## rhombohedral Cd2AlBiO6 [R3]
DFT-HSE06 results
remark: doubtful
calculated largest eigenvalue gap in the neighborhood of the Fermi level: 2.326 eV

## KPtO6I [P312]
DFT-r2SCAN results
calculated largest eigenvalue gap in the neighborhood of the Fermi level: 2.603 eV
calculated energy separation between the highest filled and lowest empty states: 2.603 eV